{"compound": "Ir(100) + 0.9 Br/nm² (adsorbed on the bare surface)", "system": "1.18 nm² cell", "method": "r2SCAN+rVV10", "remark": "from a provisional projection", "Br-Ir ICOHP (avg.), added Br attached to 4 Ir [eV]": -1.41, "mean BO(Br–Ir) by ICOBI, added Br bonded to 4 Ir": 0.22}